rhombohedral TlBiSe₂ (R-3m) by HSEsol => magnetization M 0.00 μ_B/atom
rhombohedral ZnGa₄ON₄ (R3m), temperature: 300, grain: 20 by DFT (r2SCAN) => largest principal value of the r2SCAN BTE lattice thermal conductivity tensor at 300 K 83.72 W m-1 K-1, r2SCAN-BTE orientationally averaged lattice thermal conductivity at 300 K in the isotopically pure limit 79.39 W m-1 K-1, τ_4ph⁻¹/τ_tot⁻¹ for heat-carrying modes (r2SCAN-BTE, T = 300 K) 6.0 %, Λ50 at 300 K (phonon BTE, r2SCAN) 214.1 nm, κL along a at 300 K (BTE, r2SCAN) 83.72 W m-1 K-1, r2SCAN lattice thermal conductivity κL in the b direction at 300 K from the phonon Boltzmann equation 83.72 W m-1 K-1
cubic BaTaO₃ (Pm-3m) by DFT-PBEsol => shear modulus of elasticity 98 GPa, Young's modulus 253 GPa
tetragonal HgGa₂SiSb₄ (102) (I-42m) by DFT (r2SCAN) => surface formation energy 0.50 J/m^2
tetragonal Cu₂BeSiSe₄ (I-4) by DFT-PBEsol => pressure coefficient of the highest zone-center phonon frequency 10.54 cm⁻¹ per GPa, −∂ln ω/∂ln V of the highest-frequency phonon at Γ 1.71, pressure coefficient of the highest-frequency Raman mode 10.54 cm⁻¹ per GPa, smallest zone-centre mode Grüneisen parameter γi (ω > 50 cm⁻¹) -1.38, hydrostatic bulk modulus 79 GPa, highest Γ-point phonon frequency without LO–TO splitting 485 cm⁻¹
hexagonal TlLaO₃ (P6₃cm) by hybrid DFT (HSE06) => calculated bandgap energy 2.43 eV
monoclinic K₃LiGeO₄ (P2₁/c), temperature: 300 by DFT (r2SCAN) => τ_4ph⁻¹/τ_tot⁻¹ for heat-carrying modes (r2SCAN-BTE, T = 300 K) 19.0 %, Λ50 at 300 K (phonon BTE, r2SCAN) 5.1 nm
tetragonal TaW₂GeSi₅ (I4mm) by DFT (r2SCAN) => ρ 10.03 g/cm³, formation energy with respect to competing phases 64 meV/atom, cohesive energy 5.95 eV per atom, density of states at the Fermi energy 0.18 per eV per atom
orthorhombic MgHf₂N₃ (Pnma) by DFT (r2SCAN) => magnetization M 0.00 μ_B/atom
CaCuO2 (P4/mmm) by r2SCAN+U => lowest zone-center optical phonon frequency 120 cm⁻¹
cubic OsRh₃In₄ (Im-3m) by r2SCAN+rVV10 => formation energy -0.31 eV per atom
monoclinic Tl₆Ti₂O₇ (C2/m), start: HSE06 by G₀W₀@HSE06 with spin-orbit coupling => calculated bandgap energy 2.49 eV
tetragonal Li₃InBi₂ (213) (I-42d) by r2SCAN+rVV10 => surface formation energy 0.52 J/m^2
tetragonal GaSbO₄ (I4₁md) by DFT (r2SCAN) => ρ 6.58 g/cm³, formation energy with respect to competing phases -102 meV/atom, cohesive energy 4.59 eV per atom; vs lab value: GaSbO4 (rutile, P42/mnm): density 6.54 g/cm³
monoclinic La₂Si₂P₅H (P2₁) by DFT (r2SCAN) => ρ 3.95 g/cm³, formation energy with respect to competing phases -1 meV/atom, cohesive energy 4.49 eV per atom
rhombohedral Ag₆Cd₃Sb₄Se₉S₃ (R3) by Boltzmann equation in r2SCAN => Wigner coherence term as a fraction of the total lattice thermal conductivity at 300 K (r2SCAN, Boltzmann transport) 37.12 %, max/min LTC anisotropy at 300 K (DFT-r2SCAN + BTE) 1.04, lowest principal lattice thermal conductivity at 300 K from the phonon Boltzmann equation with r2SCAN force constants 0.39 W m-1 K-1, r2SCAN BTE mode-averaged phonon linewidth normalized by frequency at 300 K 7.07 %, lattice thermal conductivity (κxx + κyy + κzz)/3 at 300 K in r2SCAN 0.39 W m-1 K-1
TmOs2 (P63/mmc) by DFT (r2SCAN) => incompressibility 235 GPa
beta-HfMo₂O₈ by DFT (r2SCAN) => shear modulus of elasticity 48 GPa, Young's modulus 126 GPa
Li3Zr4Pt4In3Sn (R3m) by HSE06 with spin-orbit coupling => calculated bandgap energy 1.40 eV
orthorhombic ThCoGe (Pnma) by DFT (r2SCAN) => formation energy -0.56 eV per atom
orthorhombic Ac₂Si₂O₇ (Pnma) by hybrid DFT (HSE06) => calculated bandgap energy 6.33 eV
tetragonal Ta₉VO₂₅ (I-4) by r2SCAN, without spin-orbit coupling, over all directions => CBM effective mass 2.35 m0
YCo3O6 (Cm), temperature: 300 by Boltzmann equation in PET-MAD, on a structure that the potential relaxed and DFT didn't => off-diagonal share of the lattice thermal conductivity at 300 K in an MLIP-based BTE calculation 0.68 %, proportion of heat-carrying phonon scattering due to 4-phonon interactions at 300 K (Peierls-Boltzmann equation, machine-learning force field) 3.1 %, κ-weighted median phonon MFP (MLIP, BTE, 300 K) 47.1 nm, κ_lat (a axis, 300 K, MLIP-BTE) 42.73 W m-1 K-1, lattice contribution to the thermal conductivity along b at 300 K (Boltzmann transport, ML interatomic potential) 40.20 W m-1 K-1, c-axis κ_lat at 300 K from Boltzmann transport with a machine-learned force field 20.32 W m-1 K-1
orthorhombic ZnAl₃As₃S (Pmn2₁), start: r²SCAN by GW (G₀W₀@r2SCAN) => calculated bandgap energy 2.83 eV